Calculated properties

| crystal | symmetry | case | method | remark | result |
|---|---|---|---|---|---|
| Hf6GaBi2 | P-62m | neutral Hf vacancy (11-fold site), 27-atom cell, from the pure elements | HSE06 hybrid DFT | doubtful: it includes the strain energy of another functional's geometry | formation enthalpy 2.11 eV |
| AgGaAl5 | P4/mmm | neutral Ga vacancy, 28-atom cell | DFT (PBEsol) | - | DOS near E_F (about ±0.4 eV) 0.437 states/eV per atom |